Calculated properties

We ran PBE on AuPd₂ (Immm) ([100], [010] shear strain component = +4.5%) and found that its DOS within ~0.2 eV of EF is 1.372 states/eV per atom, its E_strain is 7.075 meV/atom and its shear stress is 3.110 GPa.

We ran r2SCAN on PrPd2Sb2 (I4/mmm) and found that its DOS within ~0.2 eV of EF is 1.004 states/eV per atom, its spin polarisation near the Fermi level is 65.70 % and its max. atomic spin moment ms is 2.332 Bohr magnetons.